Ge(110) with a full H monolayer, one per outermost Ge, plus 0.7 adsorbed O per nm², 1.36 nm² surface cell | r2SCAN+rVV10 (remark: this method missed its lab check on level shifts) | valence band edge of the top half of the slab, referenced to the vacuum level: -4.58 eV | vacuum-referenced CBM projected on the upper half of the slab: -3.56 eV
clean p(2×2)-reconstructed Si(100) surface with asymmetric (buckled) dimers after uptake of 6.8 N atoms/nm², 1.18 nm² surface cell | r2SCAN+rVV10 (remark: a rebuilt layer, which a real surface needn't reach; this method missed its lab check on level shifts) | valence band edge of the top half of the slab, referenced to the vacuum level: -5.10 eV | vacuum-referenced CBM projected on the upper half of the slab: -4.75 eV